monoclinic LuMnF7 [P21/m] by r2SCAN+U -> ΔE_hull 0.0 meV/atom, density ρ 5.06 g/cm3